Calculated properties

## SiH$_{2}$Cl$_{2}$ adsorbed on silicon-terminated IrSi(011) (lattice axes b < a < c) with a precoverage of 7.6 Si per nm², periodic surface cell of 1.57 square nanometres
rev-vdW-DF2 results
Cl–Si bond distance in the adsorbate: 2.06 Å
d$_{max}$(Si-H) within the adsorbate: 1.49 Å